Calculated properties

The reaction SiH2(g) → SiH2* (addition to dangling bonds; the Si atom bridges the two sites) at two neighbouring rebonded atoms at a step's foot (bare Si and bare Si) on otherwise H-covered Si(001)-2×1 with rebonded SB steps (4.73 nm² cell) was studied in r²SCAN+rVV10 (remark: a structure isn't fully relaxed), where its zero-point vibrational contribution to the energy of reaction, with the separated reactants as the zero of energy and the product as the final state equals 0.16 eV.
The reaction GeH4(g) → GeH3* + H* (dissociative adsorption) at the two atoms of one dimer (bare Ge and bare Ge) on otherwise Cl-terminated Ge(001)-(2×1) (2.56 nm² cell) was studied in r²SCAN+rVV10 (remark: other bonds change too; the product isn't quite the equation's), where its zero-point vibrational contribution to the energy of reaction, with the separated reactants as the zero of energy and the product as the final state equals -0.03 eV.
The reaction N-H* + N-SiHCl2* → (N)2SiHCl* + HCl (later ligand exchange; following N-H* + SiHCl3 → N-SiHCl2* + HCl; the grafted Si is bonded to one NH of the surface) on β-Si3N4(0001) with 6.0 NH2 and 6.0 NH per nm² (1.50 nm² cell) was studied in r²SCAN+rVV10, where its change in zero-point energy on reaction to the separated products equals -0.15 eV.
Within r²SCAN+rVV10, the reaction Cl* + H* → HCl(g) (recombinative desorption) with one atom from each of two neighbouring top atoms that aren't dimerised (GeH-Cl and GeH-H) on 2×1-reconstructed Si(001) with a single atomic layer of Ge at the surface, otherwise H-saturated (2.36 nm² cell) is found to have a change in zero-point energy on reaction to the separated products of -0.06 eV.